crystal & case & theory & transition-state W-F distance of the reacting pairs, shorter of the two [Å] & longer active W-F distance in the transition state [Å] & transition-state W–W distance between the reacting atoms [Å] \\
\hline
clean tungsten (110) surface & reaction WF6 → WF5* + F* at a full inhibitor layer of bis(dimethylamino)dimethylsilane (bound by SiMe2(NMe2)2 → SiC4H12N* + C2H6N*; 1.3 per nm²), less one molecule per cell,, supercell area of 1.48 nm² & r2SCAN+rVV10 & 2.27 & 2.54 & 2.70 \\